{"formula": "monoclinic hafnia", "sg": "P21/c, monoclinic", "case": "S substitutional on O paired with a Sc substitutional on Hf, charge 0, spin 1/2, on the O site with 3 Hf at a mean 2.08 Å, about C1 symmetry, nucleus: O with 2 Hf at 2.04 to 2.07 Å and 1 Sc at 2.25 Å, 2.35 Å from the atom with the most spin", "xc": "HSE06", "remark": "this charge is never the stable one", "principal ¹⁷O hyperfine value (smallest in size) [MHz]": -11.0, "principal ¹⁷O hyperfine value (middle in size) [MHz]": -12.0, "principal ¹⁷O hyperfine value (largest in size) [MHz]": -150, "core-polarization part of the isotropic ¹⁷O hyperfine coupling [MHz]": 39.7}